Simulation summary

| compound | space group | functional | product of resistivity and electron mean free path along the least favourable axis [×10⁻¹⁶ Ω m²] |
|---|---|---|---|
| Sn4Mg3Ba2 | C2/m | r²SCAN | 81.6 |